Simulation summary

(100)-(2×1) Si₀.₅Ge₀.₅ with one Cl on each dimer atom, etch step H(g) → H (on the site's own Si), with the surface's Si-Ge parted (the first reaction of H• near the Si-Ge back bond of (*Ge)(*GeCl)(*Si)SiCl), A = 1.22 nm² per surface cell by r2SCAN+rVV10 (remark: one random arrangement of the alloy) => length of the Si–H bond formed in the reaction, in the product geometry 1.48 angstrom
Si(100)(2×1)-H, one H atop each dimer atom, etch step (*Si)Si(OH)3 + H2O(g) + H2O(g) → *SiH + H2O(g) + Si(OH)4(g) (H2O breaking the last Si-Si back bond, with a second H2O as the proton's relay; once the site has reacted with 2 H2O), A = 1.18 nm² per surface cell by r2SCAN+rVV10 => length of the Si–H bond formed in the reaction, in the product geometry 1.48 angstrom